Computed values

Within r²SCAN, MgCo2Ni2Ga3 (P4/nmm) is found to have an atomic volume of 12.2 Å^3/atom.
Within PBE, Pt13Ga5 (C2/m) is found to have an atomic volume of 15.4 Å^3/atom.